Relaxed structures from a DFT study of a Ga vacancy near the interface of SiO2 on the polar faces of Al0.25Ga0.75N

They can include metastable forms and reference structures, such as a clean host or a free molecule. Learned potentials proposed many of the starting structures, and made any amorphous part.

A periodic cell (Al40Ga117H12N150O146Si66, charge +4, net moment 1 μB), relaxed in HSE06:
531
Lattice="11.0371 11.4701 0 -11.9201 11.4701 0 0.8757 -0.6175 24.9292" pbc="T T T"
N -2.982 7.174 0.478
N -9.166 8.827 0.465
N 2.302 8.831 0.46
N -3.426 18.64 0.504
N -6.847 11.056 0.625
N 4.621 11.057 0.597
N -2.073 4.152 0.688
N 3.298 5.709 0.734
N 0.167 6.438 0.72
N -6.057 7.921 0.706
N 5.421 7.924 0.699
N -2.516 15.616 0.723
N 2.855 17.176 0.732
N -0.276 17.908 0.723
N -5.679 16.349 0.783
N 5.798 16.355 0.755
N -1.104 1.13 0.942
N 1.039 3.384 0.861
N -0.723 9.555 0.866
N -3.697 10.309 0.879
N 7.779 10.316 0.866
N -10.032 11.873 0.884
N 1.44 11.879 0.891
N -4.693 13.363 0.928
N 6.782 13.368 0.877
N 0.593 14.855 0.874
N -1.161 21.02 0.856
N -1.554 12.6 0.975
N -7.778 14.153 0.989
N 3.692 14.156 0.966
Ga -3.45 5.4 1.238
Ga -1.184 7.702 1.23
Ga -7.383 9.287 1.226
Ga 4.096 9.294 1.215
Ga -1.626 19.171 1.238
Ga -0.323 4.689 1.337
Ga 1.926 7.026 1.27
Ga -4.259 8.494 1.308
Ga 7.218 8.506 1.308
Al -10.421 10.05 1.278
Al 1.055 10.057 1.284
Ga -8.175 12.305 1.323
Ga 3.306 12.309 1.317
Ga -3.889 16.874 1.261
Ga 1.484 18.493 1.273
Ga -2.467 2.387 1.402
Ga 2.789 3.966 1.427
Al 5.02 6.168 1.384
Al 9.489 10.847 1.429
Ga -5.125 11.542 1.384
Ga 6.348 11.548 1.352
Ga -2.907 13.858 1.447
Ga 2.348 15.434 1.433
Ga -0.76 16.164 1.351
Al 4.577 17.63 1.382
Al 0.595 1.644 1.46
Al -1.989 10.844 1.452
Al 0.154 13.118 1.476
Ga -6.008 14.632 1.538
Ga 5.468 14.632 1.504
N -3.445 5.439 3.239
N -1.205 7.708 3.222
N -7.37 9.211 3.241
N 4.11 9.216 3.226
N 1.104 9.97 3.213
N -1.646 19.173 3.225
N 0.662 21.436 3.208
N 0.629 1.63 3.329
N -0.31 4.678 3.288
N 5.008 6.207 3.292
N 1.975 7.001 3.265
N -4.318 8.469 3.267
N 7.162 8.469 3.265
N -2.031 10.779 3.335
N 9.447 10.779 3.309
N 6.333 11.547 3.307
N -8.194 12.308 3.308
N 3.289 12.315 3.296
N 0.187 13.103 3.346
N -0.749 16.147 3.305
N -3.883 16.908 3.262
N 4.563 17.675 3.289
N 1.53 18.465 3.271
N 2.807 3.987 3.371
N -5.142 11.545 3.361
N -2.949 13.86 3.415
N 8.53 13.865 3.351
N 5.467 14.664 3.42
N 2.366 15.455 3.374
N -6.007 14.658 3.471
Ga -1.14 20.955 3.849
Ga 1.026 3.424 3.933
Ga -2.09 4.197 3.91
Al 3.263 5.739 3.905
Ga 0.168 6.467 3.86
Ga -2.964 7.202 3.885
Al -6.054 7.969 3.864
Al 5.426 7.981 3.86
Al 2.391 8.746 3.875
Ga -0.688 9.483 3.86
Ga -3.807 10.243 3.915
Ga 7.661 10.262 3.901
Ga -6.917 10.997 3.918
Ga 4.577 11.008 3.911
Ga -9.978 11.778 3.868
Ga 1.518 11.785 3.869
Ga -1.582 12.571 3.933
Ga 9.878 12.579 3.909
Ga -7.817 14.109 3.937
Ga 3.682 14.113 3.945
Ga -2.523 15.683 3.929
Al -5.597 16.447 3.921
Al 5.879 16.432 3.914
Al 2.821 17.203 3.911
Ga -0.276 17.939 3.878
Ga -3.406 18.683 3.895
Al 1.939 20.208 3.88
Ga -4.71 13.325 4.002
Ga 6.767 13.33 3.959
Ga 0.593 14.898 3.952
N 3.237 5.737 5.821
N 0.189 6.434 5.848
N -6.059 8.005 5.789
N 5.42 8.011 5.782
N 2.412 8.721 5.811
N -0.699 9.495 5.827
N -9.987 11.786 5.83
N 1.508 11.793 5.824
N -5.591 16.443 5.833
N 5.882 16.427 5.819
N 2.792 17.204 5.825
N 1.957 20.18 5.817
N -1.151 20.957 5.806
N 0.991 3.426 5.873
N -2.042 4.197 5.865
N -2.957 7.225 5.85
N -3.841 10.272 5.898
N 7.624 10.288 5.869
N -6.896 10.979 5.909
N 4.602 10.993 5.884
N -1.585 12.553 5.892
N 9.871 12.561 5.852
N 6.747 13.293 5.9
N -7.828 14.099 5.895
N 3.671 14.105 5.894
N 0.553 14.896 5.895
N -2.474 15.679 5.894
N -0.259 17.897 5.87
N -3.398 18.691 5.861
N -4.733 13.285 6.031
Ga 0.601 1.604 6.442
Ga 2.76 3.949 6.444
Al -0.302 4.677 6.428
Al 1.929 6.969 6.404
Ga -1.175 7.715 6.432
Al -7.349 9.212 6.438
Al 4.151 9.243 6.435
Ga 1.075 10.015 6.43
Ga 9.429 10.76 6.426
Al -5.167 11.469 6.444
Ga 8.536 13.847 6.431
Ga -2.874 13.871 6.415
Ga -6.081 14.688 6.424
Al 1.483 18.423 6.418
Ga 0.603 21.47 6.431
Ga -3.401 5.439 6.5
Ga 5.006 6.249 6.494
Ga -4.302 8.465 6.492
Ga 7.18 8.494 6.485
Ga -2.035 10.752 6.454
Al 6.329 11.54 6.467
Ga -8.239 12.291 6.466
Ga 3.27 12.294 6.467
Ga 0.206 13.073 6.465
Ga 5.456 14.638 6.475
Ga 2.342 15.408 6.457
Al -0.728 16.148 6.469
Ga -3.835 16.923 6.531
Ga 4.569 17.692 6.494
Ga -1.619 19.194 6.453
N -0.3 4.641 8.319
N 1.935 6.944 8.32
N 1.482 18.391 8.332
N 0.634 1.558 8.394
N 2.807 3.898 8.394
N -1.207 7.74 8.389
N -7.307 9.19 8.364
N 4.194 9.211 8.356
N 1.091 10.075 8.404
N -2.033 10.746 8.438
N 9.439 10.739 8.37
N -5.159 11.502 8.418
N 6.328 11.556 8.37
N 3.24 12.333 8.432
N 0.223 13.02 8.425
N -2.929 13.83 8.395
N 8.531 13.833 8.356
N 5.423 14.681 8.438
N 2.36 15.361 8.406
N -0.748 16.088 8.374
N -1.652 19.206 8.411
N 0.614 21.52 8.403
N -3.448 5.426 8.463
N 5.066 6.218 8.509
N -4.345 8.458 8.491
N 7.143 8.451 8.461
N -8.256 12.335 8.456
Ga -4.735 13.344 8.485
N -6.073 14.674 8.457
N -3.884 16.869 8.509
N 4.618 17.699 8.508
Ga 0.12 6.432 8.893
Ga 2.406 8.743 8.893
Ga 9.849 12.544 8.943
Ga -1.575 12.564 8.941
Al -7.826 14.13 8.94
Al 3.68 14.122 8.931
Ga -0.333 17.902 8.924
Ga 1.923 20.191 8.897
Ga 1.016 3.364 8.999
Ga -2.072 4.137 8.982
Ga 3.273 5.668 9.005
Ga -0.646 9.477 9.011
Ga -3.804 10.222 8.995
Ga 7.662 10.261 8.982
Ga -6.945 10.988 8.973
Ga 4.576 11.025 9.004
Al -10.012 11.795 8.986
Al 1.54 11.811 9.042
Ga 6.765 13.36 8.999
Ga 2.838 17.123 9.024
Ga -2.958 7.2 9.099
Al 5.434 7.994 9.13
Ga 0.6 14.823 9.061
Ga -2.507 15.61 9.057
Al -5.602 16.402 9.143
Al 5.877 16.397 9.124
Ga -3.409 18.688 9.11
Ga -1.158 20.977 9.06
Al -6.06 7.979 9.154
N 0.158 6.457 10.818
N 2.399 8.659 10.835
N 9.832 12.557 10.85
N -7.887 14.183 10.806
N 3.646 14.174 10.771
N 1.884 20.099 10.834
N -2.057 4.079 10.896
O -3.571 10.096 10.918
N 7.699 10.262 10.902
N -10.012 11.803 10.934
N -1.572 12.559 10.872
N -0.304 17.915 10.854
N 0.957 3.283 10.962
N 3.197 5.703 11.007
N -0.557 9.505 11.021
N -7.243 10.909 10.951
N 4.553 11.006 10.997
N 1.589 11.815 11.012
N 6.81 13.367 10.955
N 0.535 14.709 11.039
N -2.503 15.505 10.998
N 2.766 17.162 11.021
Al 1.871 6.942 11.124
N -2.931 7.203 11.052
N 5.36 8.079 11.139
N -5.62 16.391 11.127
N 5.871 16.384 11.098
Al 1.418 18.368 11.148
N -3.395 18.666 11.062
N -1.116 21.009 11.068
N -6.111 8.09 11.184
Ga -1.885 10.764 11.323
Ga -8.276 12.447 11.35
Al 0.497 1.512 11.52
Ga -0.316 4.657 11.472
Ga 9.424 10.809 11.536
Ga 6.369 11.562 11.498
Ga 3.404 12.45 11.502
Al 8.571 13.816 11.526
Ga -0.68 16.14 11.544
Ga -3.32 5.359 11.644
Al 3.968 9.332 11.637
Ga 1.246 10.007 11.584
N -4.45 12.8 11.638
Al 0.184 12.906 11.623
Ga 5.384 14.527 11.563
Ga 0.694 21.463 11.57
Ga 2.621 3.925 11.654
Ga -1.116 7.686 11.697
Ga -4.235 8.452 11.744
Ga 7.236 8.537 11.689
Al -7.617 9.205 11.706
Ga 2.326 15.323 11.66
Ga -3.758 16.866 11.724
Ga -1.595 19.183 11.742
Ga 4.931 6.3 11.796
Al -2.532 13.85 11.767
Ga 4.532 17.647 11.805
Ga -6.518 14.921 11.87
N -5.031 11.952 11.997
O 4.62 13.458 13.029
O 0.247 0.933 13.142
O -8.928 9.706 13.077
O 2.72 9.725 13.09
O -6.683 13.632 13.124
H 2.899 3.773 13.158
O -0.06 5.165 13.196
H -0.894 7.884 13.205
O -0.284 12.104 13.158
O 8.909 13.632 13.215
H 2.367 15.231 13.185
O 6.512 11.408 13.267
O -0.545 16.614 13.275
H -1.382 19.279 13.261
O -2.747 5.215 13.354
O -2.585 13.296 13.38
O -3.226 16.653 13.424
O -3.855 8.798 13.515
O 7.537 8.927 13.451
O 4.983 5.92 13.594
O 4.564 17.598 13.632
O 9.091 11.056 13.701
Si 9.872 12.563 13.925
Si 7.508 10.425 14.03
Si -1.348 5.247 14.137
Si -1.563 12.298 14.16
Si -1.83 16.697 14.233
O -2.339 10.823 14.341
O 3.405 7.701 14.56
Si 4.764 13.779 14.634
O 2.847 19.245 14.603
Si -8.563 9.331 14.668
Si 3.083 9.273 14.663
Si -3.472 9.708 14.748
Si -6.618 13.854 14.748
O 5.903 14.965 14.719
O -7.22 10.219 14.791
O 4.424 10.101 14.907
O -5.478 15.001 14.881
Si 4.183 6.328 14.955
O -1.4 6.64 15.044
Si 3.688 17.896 14.953
O -1.205 4.1 15.242
O 3.011 5.23 15.226
O -8.107 14.206 15.237
O 3.305 14.229 15.161
O -1.744 15.407 15.194
O 2.569 16.751 15.203
O -1.801 18.01 15.205
O -0.828 1.501 15.446
O -4.727 10.343 15.496
O -6.132 12.506 15.471
O 5.212 12.54 15.55
O 6.943 10.513 15.551
O -1.104 12.902 15.57
O 1.219 3.208 15.69
O 0.749 14.774 15.671
O -3.783 5.734 15.762
O 1.963 9.492 15.802
O -9.629 9.583 15.833
Si -6.203 10.938 15.816
Si 2.276 15.282 15.825
Si 2.726 3.768 15.867
Si 5.405 10.97 15.86
Si -0.357 2.968 15.993
O -2.796 8.653 16.04
Si -0.788 14.444 16.039
Si 6.65 15.653 15.987
O -4.131 17.145 15.952
Si -2.598 6.802 16.067
Si -4.734 15.639 16.174
O 5.08 6.552 16.316
O -6.475 6.68 16.328
Si -2.931 18.221 16.331
O 8.687 8.35 16.516
O -0.443 9.727 16.613
O 7.722 14.628 16.61
O -0.998 21.232 16.684
O -3.713 14.558 16.784
O 5.498 15.859 17.1
Si 1.078 9.403 17.165
Si 0.513 20.925 17.204
Si -1.898 9.604 17.267
O -6.735 10.63 17.289
O -5.926 15.786 17.26
O 2.993 3.855 17.426
Si 9.47 9.501 17.374
O 4.919 10.63 17.35
O 2.537 15.353 17.389
O -0.844 3.068 17.539
O -2.799 10.919 17.495
O -2.189 6.647 17.597
O 8.612 10.86 17.628
O -1.239 14.589 17.597
Si 5.612 5.822 17.711
Si 5.093 17.325 17.655
O -2.426 17.75 17.79
O 1.093 7.954 17.912
O 0.61 19.46 17.926
Si -2.419 3.082 17.973
Si -2.788 14.533 18.122
O 1.537 10.553 18.214
O -10.014 10.587 18.26
O -4.627 6.435 18.437
O 6.936 6.367 18.519
O 4.387 5.722 18.742
O -1.695 8.989 18.727
O 3.926 17.158 18.736
O -2.826 4.403 18.831
Si 3.154 4.667 18.793
Si -3.095 5.996 18.806
O 8.309 13.218 18.805
Si 2.663 16.136 18.775
Si -6.567 11.058 18.857
Si 4.941 11.065 18.913
Si -3.439 11.608 18.88
O -3.021 13.147 18.899
O -2.076 20.494 18.874
O 1.832 5.57 19.017
O -5.008 11.415 18.954
Si 8.026 11.634 18.954
O 1.367 17.072 19.012
Si -3.472 17.346 18.963
O -7.391 12.427 19.119
O 4.063 12.42 19.105
O -3.285 15.733 19.095
O 6.469 11.426 19.201
Si 1.393 7.098 19.294
Si 0.93 18.606 19.298
Si 1.268 11.121 19.732
O 3.452 3.487 19.837
O -6.993 9.778 19.767
O 4.424 9.789 19.789
Si -10.194 11.155 19.786
O 2.934 14.938 19.808
O 1.669 12.667 19.943
O 2.138 1.238 19.964
O 2.61 7.852 20.021
O -0.295 10.884 20.031
O 2.175 19.359 19.994
Si -1.552 9.891 20.102
Si -8.299 13.374 20.098
Si 3.146 13.36 20.076
O -2.589 6.618 20.188
O 0.074 6.948 20.238
Si 9.956 9.95 20.209
O -2.841 10.836 20.166
O 11.245 10.909 20.225
O 8.725 10.98 20.26
O -3.02 18.062 20.322
O -0.349 18.473 20.299
Si 3.264 9.149 20.731
Si -8.174 9.158 20.716
O -9.264 10.344 20.824
O 2.108 10.281 20.819
Si -1.316 7.18 21.02
Si -1.739 18.694 21.089
O -1.461 8.781 21.241
O -1.922 20.286 21.343
O -7.553 13.381 21.522
O 3.887 13.378 21.505
O -6.094 11.239 22.106
O 5.342 11.232 22.1
O -7.813 8.679 22.23
O 3.636 8.692 22.248
O -1.428 6.491 22.501
Si -6.658 12.642 22.62
Si 4.789 12.641 22.602
O -1.807 17.986 22.576
O 5.372 4.208 23.244
O -5.333 8.649 23.205
O 6.137 8.638 23.179
O 4.932 15.705 23.222
O -0.02 4.325 23.289
O 1.573 7.309 23.253
O -0.446 15.762 23.321
O 1.16 18.769 23.25
O -1.248 1.929 23.382
O -2.698 4.111 23.397
O 2.768 4.689 23.361
O -4.088 6.271 23.401
O 7.398 6.253 23.412
O -5.478 13.419 23.42
O -1.723 13.393 23.418
O 5.974 13.423 23.388
O -3.129 15.598 23.43
O 2.324 16.156 23.363
O 1.562 0.86 23.526
Ga -5.446 10.389 23.55
Ga 6.021 10.379 23.525
O 1.098 12.346 23.546
O 4.673 6.617 23.559
O -2.736 8.344 23.572
O 8.711 8.327 23.603
Si 2.709 8.381 23.562
O -3.704 10.92 23.621
O 7.765 10.906 23.592
O 4.218 18.101 23.568
Si 2.299 19.837 23.55
Ga 1.214 5.57 23.69
Si -2.532 6.754 23.664
O -9.439 9.846 23.698
O 2.005 9.859 23.709
O -1.134 10.35 23.674
O 10.339 10.343 23.673
O 3.676 12.127 23.742
Ga -4.892 15.196 23.75
Ga 6.578 15.189 23.728
Ga 0.769 17.038 23.691
Si -2.966 18.212 23.69
Si -1.264 3.471 23.798
Si 6.151 7.235 23.848
O -7.774 12.114 23.753
Si -1.706 14.936 23.83
Ga -0.189 0.591 23.886
Si 4.215 5.078 23.858
Si -5.336 7.239 23.858
Ga -0.646 12.068 23.916
Si 3.77 16.551 23.856
Si -2.609 9.858 24.037
Si 8.861 9.852 24.026
Si -9.185 11.401 24.051
Si 2.274 11.412 24.06
H 1.946 2.743 24.766
H 0.097 9.045 24.776
H -3.854 12.72 24.832
H 7.617 12.718 24.783
H 1.495 14.214 24.779
H -0.338 20.498 24.765
H -6.785 13.571 24.906
H 4.666 13.574 24.883
